Computed values

| Compound | System | Functional | Remark | Result |
|---|---|---|---|---|
| Σ3 (111)[1-10] symmetric tilt CSL boundary in CsCl-type RuAl with Ru substituted by Cl | areal solute density 1/0.62 nm⁻² | PBEsol | not checked against measurements; the fracture surfaces are metastable | Rice-Wang change in the work of separation per solute atom (negative if embrittling) (solute at its most stable site on either fracture surface) -5.32 eV |
| Σ5 (210)[001] symmetric tilt CSL boundary in L1₂ Al3Sc with Sc substituted by Cl | areal solute density 1/1.12 nm⁻² | r²SCAN | not checked against measurements | Rice-Wang change in the work of separation per solute atom (negative if embrittling) (solute at its most stable site on either fracture surface) -3.12 eV; change in the work of separation per area (solute at its most stable site on either fracture surface) -0.45 J/m²; free-surface segregation energy from a substitutional site in bulk Al3Sc (negative if bound) (solute at its most stable site on either fracture surface) -4.44 eV |